Calculations on C5H3Cl2N (space group Fmm2) with HSE06+D3(BJ) yield an E$_{f}$ of -0.07 eV atom⁻¹. With r²SCAN, we obtain for LiVPO (space group Pmma) an E$_{f}$ of -1.50 eV atom⁻¹. Calculations on orthorhombic CuAlSnSe$_{4}$ (space group No. 74) with PBEsol yield an E$_{f}$ of -0.51 eV atom⁻¹. With HSE06+D3(BJ), we obtain for GeSe (space group Pmma) (remark: doubtful: it includes the strain energy of another functional's geometry) an E$_{f}$ of -0.17 eV atom⁻¹. When GeSe (Pnma) is measured, the formation enthalpy is -50.3 kJ/mol (298.15 K). Calculations on Ni4PtAl5 (space group P4/mmm) with r²SCAN yield an E$_{f}$ of -0.75 eV atom⁻¹. Calculations on monoclinic ZrScFe$_{7}$ (space group No. 8) with MACE-MPA-0 (machine-learned potential) yield an E$_{f}$ of -0.14 eV atom⁻¹. Calculations on rock-salt mercury(II) sulfide with PET-OMAD-S (machine-learned potential) (remark: doubtful: it includes the strain energy of another functional's geometry) yield an E$_{f}$ of -0.07 eV atom⁻¹. As measured, HgS (phase not stated) has a formation enthalpy of -58.2 kJ/mol, or -0.302 eV/atom (298 K). Calculations on trigonal NaLiCuF$_{6}$ (space group No. 163) with r²SCAN yield an E$_{f}$ of -2.14 eV atom⁻¹. With SevenNet-0 (machine-learned potential), we obtain for Ag2AlGaO4 (space group P2/m) an E$_{f}$ of -1.62 eV atom⁻¹. Calculations on trigonal dimanganese nitride (space group No. 162) with MACE-MPA-0 (machine-learned potential) yield an E$_{f}$ of -0.37 eV atom⁻¹. With PBEsol, we obtain for tetragonal Na$_{2}$InH$_{5}$ (space group No. 123) an E$_{f}$ of 0.09 eV atom⁻¹. Calculations on tetragonal NiPd$_{5}$Cd$_{2}$ (space group No. 139) with PBEsol yield an E$_{f}$ of -0.17 eV atom⁻¹. With PBEsol, we obtain for monoclinic Cd$_{4}$Mg$_{6}$TeS$_{3}$Se$_{6}$ (space group No. 6) an E$_{f}$ of -0.94 eV atom⁻¹. Calculations on monoclinic Rb$_{2}$TiBr$_{4}$I$_{2}$ (space group No. 12) with PET-OMat-S (machine-learned potential) yield an E$_{f}$ of -1.49 eV atom⁻¹. Calculations on rhombohedral Pt$_{4}$GeSe$_{5}$ (space group No. 166) with HSE06 yield an E$_{f}$ of -0.08 eV atom⁻¹. Calculations on orthorhombic Li$_{7}$Cu (space group No. 47) with LDA (remark: doubtful: it includes the strain energy of another functional's geometry) yield an E$_{f}$ of 0.03 eV atom⁻¹. With rSCAN, we obtain for tetragonal HfRhPtZn (space group No. 119) (remark: doubtful: it includes the strain energy of another functional's geometry) an E$_{f}$ of -0.94 eV atom⁻¹. With LAK, we obtain for Hf2Zr2Al3 (space group P6/mmm) (remark: doubtful: it includes the strain energy of another functional's geometry) an E$_{f}$ of -0.45 eV atom⁻¹. Calculations on La2ScAlO6 (space group R-3) with vdW-DF-cx yield an E$_{f}$ of -3.78 eV atom⁻¹. With PBEsol, we obtain for orthorhombic SrPdNiGa$_{5}$ (space group No. 44) an E$_{f}$ of -0.53 eV atom⁻¹. Calculations on monoclinic BaGd$_{2}$Se$_{3}$ (space group No. 12) with MACE-MPA-0 (machine-learned potential) yield an E$_{f}$ of -1.89 eV atom⁻¹. Calculations on rhombohedral Hf$_{5}$Ga$_{2}$Ge$_{3}$ (space group No. 166) with mBEEF (remark: doubtful: it includes the strain energy of another functional's geometry) yield an E$_{f}$ of -0.41 eV atom⁻¹. With PBEsol, we obtain for trigonal ZrTi$_{3}$C$_{2}$Se$_{2}$ (space group No. 156) an E$_{f}$ of -1.20 eV atom⁻¹. Calculations on tetragonal BaMn$_{2}$Al$_{2}$ (space group No. 139) with optB86b-vdW (remark: doubtful: it includes the strain energy of another functional's geometry) yield an E$_{f}$ of 0.20 eV atom⁻¹.